First-principles data

r²SCAN+rVV10 predicts that AgNO3·H2O [C2] has a volume of 10.6 Å³ per atom.

r2SCAN meta-GGA gives Sn$_{2}$Pt$_{3}$Nb$_{2}$Sb [Imm2, no. 44] a volume of 22.5 Å³ per atom.

r2SCAN meta-GGA predicts that InCdRh$_{2}$ [Fm$\bar{3}$m, no. 225] has a computed band gap of 0.00 eV.

phonons alone in PBEsol, at 300 K gives InNi$_{2}$Sb [P$\bar{6}$m2, no. 187] a mean free path of electrons at 300 K of 13.0 nm.